Simulation summary

Formula  Space group  System  Functional  Remark  Result
cluster of 4 palladium atoms on hydroxylated monoclinic HfO2(-111) with terminal and bridging OH densities of 2.3 and 2.3 per nm²  -  unreacted with the surface  HSE06+D3(BJ)//r2SCAN+rVV10  the same calculation in r2SCAN+rVV10 missed its lab check; may include a change of the surface itself  energy of the heaped or upright form less the flat-lying form -0.57 eV
bare Ir(111)  -  band of the antisymmetric Pt-C stretch of CH3 bonded to Pt (one mode per cell) at the reacting site after the step Pt(MeCp)Me3 → Pt(MeCp)Me2* + Me*, 1.0 nm² cell  PBEsol  such values missed their lab check in r2SCAN+rVV10; other bonds also changed, which the equation doesn't show; the product may have lower forms  harmonic wavenumber 506 cm-1
uncoated NiAl(110) substrate  -  ordered monolayer of the alcohol C12H26O (R-OH → RO* + ½ H2, R = dodecyl), 4.33 molecules per nm², 1 per cell  rev-vdW-DF2  this kind of calculation missed its lab check  monolayer thickness (from the uncoated surface's top atom to the molecules', not counting H) 13.1 Å
gaseous SnCl3(NC4H8)  -  name: trichloro(pyrrolidino)tin  G0W0@ωB97X-D3(BJ)//ωB97X-D3(BJ)  -  binding energy of occupied level 1 (counted from the highest, with levels of like energy grouped) 9.3 eV
Mg-for-Ta substitution in amorphous Ta39Al14N47  -  mean over sites  RPBE on r2SCAN geometries  not checked against measurements; a learned potential made the glass; sites were chosen for an easy hop of the host's atom  binding energy to a neighbouring Ta vacancy (positive if they attract) -0.21 eV
2H-aluminium nitride  -  As atom occupying an Al lattice site, net spin 0 μB at charge +2 and 1 μB at charge +1  r2SCAN  one charge is never the lowest (negative U); this method missed its lab check  transition level above valence band (+2/+1) 2.84 eV; transition level below conduction band (+2/+1) 2.06 eV
substitutional Sn on the Ga site near the a-SiO2/a-InGaZnO4 interface, model 2  -  6.3 Å into the amorphous InGaZnO4 from interface 1, at a site bonded to 4 O  HSE06  one site in one model  net spin moment (charge state +1) 0.00 μB; length of the Sn atom's shortest bond, to O (charge state +1) 1.979 Å; intrinsic atomic orbital (IAO) charge of the Sn atom (charge state +1) 1.72 e
zincite (zinc(II) oxide)  -  Li atom occupying a Zn lattice site paired with a Cu atom occupying a Zn lattice site, charge 0, spin 1, about Cs symmetry, nucleus: Zn with 4 O at 1.96 to 2.01 Å, 3.3 Å from the atom with the most spin, mean of 2 alike  HSE06  -  quadrupole coupling eQVzz/h of ⁶⁷Zn 8.72 MHz; field-gradient asymmetry η 0.19; net spin on the atom (in its Voronoi cell) 0.001 electrons; net s spin on the atom (in its PAW sphere) -0.001 electrons; net p spin on the atom (in its PAW sphere) -0.001 electrons; net d spin on the atom (in its PAW sphere) 0.004 electrons
MgZn7Se8  F-43m  Sn on Se's site, an ordered alloy, on the 16e site with 4 Zn neighbours at a mean 2.47 Å, with the pure elements as reservoirs  r2SCAN with HSE06 band edges  not checked against measurements  formation energy with Fermi level in mid gap 4.08 eV; most stable charge with Fermi level in mid gap 0.00 e
bare Si(100) p(2x2) slab with tilted dimers  -  one impact of a neutral 50 eV Ar atom, incident at 55° from the normal, on a line that passes 1.52 Å from Si 0.7 Å below the top and 1.34 Å from Si 1.4 Å below the top, slab at 0 K, depths below the host's highest atom, negative above it  r2SCAN molecular dynamics  one trajectory, not a mean  gain in potential energy (at 26 fs) 0.77 eV; gain in potential energy (at 30.2 fs) 2.37 eV; gain in potential energy (at 48.4 fs) 14.34 eV; gain in potential energy (at 51.8 fs) 22.29 eV; gain in potential energy (at 98.7 fs) 15.62 eV; gain in potential energy (at 179.8 fs) 19.92 eV
cubic Y2O3  Ia-3  Zr on Y's site next to a vacancy of Y, charge -1, spin 1/2, on the Y site with 6 O at a mean 2.28 Å and the Y site with 6 O at a mean 2.28 Å, about C1 symmetry, nucleus: Zr with 6 O at 1.98 to 2.28 Å, part of the defect, 5.71 Å from the atom with the most spin  DD-PBE0 on HSE06 geometries  this charge is never the stable one; the isotropic part lacks core polarization  axial ⁹¹Zr hyperfine coupling b (A∥ = a + 2b) -0.04 MHz
molybdenum monocarbide  #187  Ga diffusion by exchange with a vacancy, on C's site, paired with a vacancy of C, rich limits set by the pure elements or spontaneous vacancies, ignoring other compounds  RPBE on r2SCAN geometries  the same calculation in r2SCAN missed its lab check; diffusion in real samples may be far faster  activation energy of diffusion with equilibrium vacancies (Mo-rich) 3.31 eV; activation energy of diffusion with equilibrium vacancies (C-rich) 3.67 eV
monoclinic ZrO2  P21/c  Si on Zr's site next to Si on Zr's site, charge +1, spin 1/2, about C1 symmetry, nucleus: O with 4 Zr at 2.15 to 2.37 Å, 2.5 Å from the atom with the most spin  HSE06  -  isotropic ¹⁷O hyperfine coupling a -14.3 MHz; axial ¹⁷O hyperfine coupling b (A∥ = a + 2b) -7.00 MHz; quadrupole coupling eQVzz/h of ¹⁷O -0.84 MHz; field-gradient asymmetry η 0.22; net spin on the atom (in its Voronoi cell) 0.039 electrons; net s spin on the atom (in its PAW sphere) 0.002 electrons
4H-carborundum  -  C vacancy paired with an Al atom occupying a Si lattice site, 4H polytype, charge -1, on the C site with 4 Si at 1.88 to 1.90 Å and the Si site with 4 C at 1.88 to 1.89 Å, atom: C with 3 Si at 1.84 to 1.86 Å and 1 Al at 1.97 Å, 2.0 Å from the defect  PBEsol ΔSCF on r2SCAN geometries  such values missed their lab check; the ground state's spin is unsure  core-level C 1s binding-energy shift (relative to the same site in the perfect crystal) -0.92 eV; core-level C 1s binding-energy shift (relative to the mean over C's sites in the perfect crystal) -0.95 eV
bare A face of GaAs(111) reconstructed with 2×2 periodicity  -  reaction P2(g) → P2* (adsorption of a growth species), 1.66 nm² cell  r2SCAN+rVV10  not checked against measurements  adsorption energy (negative if bound) -0.91 eV
gas-phase dissociative ionization e⁻ + Se(NH2)(OtBu) → Se(NH2) + OtBu⁺ (rearranged) + 2 e⁻  -  -  CCSD(T)//ωB97X-D3(BJ)  not checked against measurements  thermochemical threshold energy at 0 K 8.33 eV
amorphous indium gallium zinc oxide with an atomic ratio of In:Ga:Zn = 1:3:6  -  Zn atom (bonded to 4 O; 2.56 Å from the defect) at interstitial H (charge -1; as a hydroxyl; nearest metals Ga at 2.3 Å, Zn at 2.3 Å, Zn at 2.6 Å, Zn at 2.7 Å and Zn at 2.8 Å)  HSE06 on r2SCAN geometries  such values missed their lab check; a learned potential made the glass; metals trap two of the electrons, and in HSE06 such forms are almost never as stable as charge +1  quadrupole coupling C_Q of ⁶⁷Zn -21.3 MHz
magnesium difluoride  #136  rutile-type structure, in tension along [110], other stresses relaxed  r2SCAN  past the first instability in r2SCAN  volume change (at 10% tensile strain) 7.7 %; volume change (at 12.5% tensile strain) 9.9 %; volume change (at 15% tensile strain) 12.2 %; volume change (at 17.5% tensile strain) 14.6 %
CH3CH(CH2)CH3 elimination from surface-bound Al(CH3CH(CH2)CH3)2(CH2CHCH2), giving adsorbed Al(CH3CH(CH2)CH3)(CH2CHCH2) and adsorbed CH3CH(CH2)CH3, on Ni2Al3(10-11) with Al termination  -  -  r2SCAN+rVV10//rev-vdW-DF2  this method puts whole depositions too far uphill  reaction energy (each species adsorbed separately) -0.57 eV
N dangling bond (backed by two Si) near the interface of SiO2 on Si3N4 (model 2)  -  2.9 Å into the amorphous Si3N4 from interface 2  HSE06  one site in one model; shallow levels aren't counted  stable charge with the Fermi level at the VBM of amorphous Si3N4 0.00 e; stable charge with the Fermi level at the CBM of amorphous Si3N4 -1 e
polar orthorhombic (Pca21) ZrO2 with Sc on 6.25% of the cation sites and W on 3.12% of the cation sites  -  stress-free, one quasi-random Zr29Sc2WO64 cell, single domain, axis 1 the long one and 3 along the polarization as counted from fluorite  r2SCAN  not checked against measurements  piezoelectric constant e33 -1.71 C/m²; piezoelectric constant e31 -2.51 C/m²; piezoelectric constant e32 -2.09 C/m²; piezoelectric constant e15 -0.38 C/m²; piezoelectric constant e24 0.69 C/m²
hydroxylated (1-102)-oriented α-Al2O3 slab with 4.1 singly coordinated and 4.1 bridging OH groups per nm²  -  surface Al atom (bonded to 5 O, and to N of the adsorbate; 1.6 Å below the adsorbate-free surface's top heavy atom) beside intact adsorbed pyridine, coverage 0.82 per nm²  HSE06 ΔSCF on r2SCAN+rVV10 geometries  -  core-level Al 2p3/2 binding-energy shift (relative to the substrate's own line) 0.14 eV
Ru vacancy in a stack of amorphous Al2O3 between Ru(0001) electrodes  -  4.2 Å inside the electrode from interface 1, at a site bonded to 12 Ru, 10.5×10¹³ per cm²  r2SCAN  one site in one model; not checked against measurements  formation energy at the electrode's Fermi level (against hcp Ru) 2.74 eV
amorphous Ga-Zn oxide (Ga:Zn = 2:1)  -  Ga atom (bonded to 4 O; 3.16 Å from the defect) at an O vacancy holding one H (charge +1; as H on metal; the missing O was bonded to 2 Ga and 1 Zn; nearest metals Ga at 1.8 Å, Zn at 2.1 Å, Ga at 2.7 Å, Ga at 3.6 Å and Ga at 3.6 Å)  r2SCAN  not checked against measurements; a learned potential made the glass; without the cell's charged background, about 0.2 eV higher per unit of positive charge; with the core hole its sign may differ  initial-state Ga 1s binding-energy shift (relative to its element's mean in the defect-free film) 0.51 eV; initial-state Ga 1s binding-energy shift (relative to the same atom without the defect) 0.36 eV
shorted metal-ferroelectric-metal structure of Pca2_1 Hf0.5Zr0.5O2(001) with W(110) as top and bottom electrodes  -  8 cation planes thick, ordered alloy, bcc W strained to fit the film, single domain, polarization counted from cubic fluorite, with Sn in place of all the outermost cations at its top interface, polarized toward the top interface  r2SCAN+rVV10  not checked against measurements; an interface reacted  shift of the top interface's electron barrier from the stoichiometric interface's 0.37 eV
ordered Hf0.5Zr0.5O2  #7  C atom occupying an O lattice site, on the O site with 2 Hf + 2 Zr neighbours at a mean 2.19 Å, net spin 1 μB at charge +3 and 0 μB at charge +2  DD-r2SCAN  it has rearranged away from the named sites; such values missed their lab check  relaxation energy (charge +3, from the geometry of charge +2) 1.20 eV; Huang Rhys factor (charge +3, from the geometry of charge +2) 33; effective phonon energy (charge +3, along the +3/+2 configuration coordinate) 31 meV; relaxation energy (charge +2, from the geometry of charge +3) 1.13 eV; Huang Rhys factor (charge +2, from the geometry of charge +3) 33; effective phonon energy (charge +2, along the +3/+2 configuration coordinate) 29 meV
wurtzite-type GaN with magnesium substituted on 8.33% and zirconium on 8.33% of the cation sites  -  (0001) film at +2% biaxial strain, one quasi-random Ga40Mg4Zr4N48 cell, uniform polarization reversal through the layered hexagonal structure  LDA  not checked against measurements  switching barrier 334.6 meV per formula unit; energy of the reversed state relative to the start, with the dopants left in place 1.2 meV per formula unit; spontaneous polarization (half the charge switched along c) 119.0 μC/cm²
F absorbed interstitially just under the (0001) surface of Ti  -  1.9 F atoms/nm², most stable site up to 2.15 Å deep  BEEF-vdW on rescaled rev-vdW-DF2 geometries  the same calculation in rev-vdW-DF2 missed its lab check on pure metals; magnetic, but relaxed without spin  absorption energy (F taken from gaseous HF minus ½ H2, negative if exothermic) -0.19 eV; energy relative to F on the surface 2.68 eV
H interstitial in low-density amorphous InGaZnO4 (4.75 g/cm³)  -  168-atom sample no. 3  HSE06 + transition-state theory with r2SCAN prefactors  a learned potential made the glass; the activation energy is too high, to judge by measurements  log10 of the defect's diffusivity in cm²/s (at 100 °C, Fermi level at the conduction band minimum, with trapping at charge -1) -22.6; log10 of the defect's diffusivity in cm²/s (at 200 °C, Fermi level at the conduction band minimum, with trapping at charge -1) -18.1; log10 of the defect's diffusivity in cm²/s (at 300 °C, Fermi level at the conduction band minimum, with trapping at charge -1) -15.3; log10 of the defect's diffusivity in cm²/s (at 400 °C, Fermi level at the conduction band minimum, with trapping at charge -1) -13.2
a-HfAl2O5  -  one Kr atom, at one cell's bottleneck, in a ring of 5 Al and 5 O atoms, centred 1.17 Å from the nearest atom of the undisturbed glass, closest contact Kr to Al 2.48 Å  r2SCAN on r2SCAN+rVV10 geometries  not checked against measurements; a learned potential made the glass; bonds of the glass change; a lower path may be missing  barrier to permeation (highest point of the easiest path through the glass, relative to the free gas) 6.40 eV; barrier to diffusion (highest point of the easiest path through the glass, relative to the lowest site) 4.39 eV
ordered Sc0.125Al0.875N  #8  Ce atom occupying a Sc lattice site, an ordered alloy, in the growth that favours it most, with chemical potentials relative to the elements of -0.63 eV for Ce and -1.59 eV for Sc  r2SCAN with HSE06 band edges  the host itself is unstable; the chemical potentials are unsure; the defect may not keep this charge in a larger cell; not checked against measurements  formation energy with Fermi level at valence band top (charge -2) 13.36 eV
amorphous indium gallium zinc oxide with an atomic ratio of In:Ga:Zn = 1:4:1  -  O atom (bonded to 2 Ga and 1 Zn at 1.82 to 2.00 Å) (the lower in coupling of 2 such), defect-free, quenched sample 4  LAK on r2SCAN geometries  such values missed their lab check; a learned potential made the glass  quadrupole coupling C_Q of ¹⁷O 4.43 MHz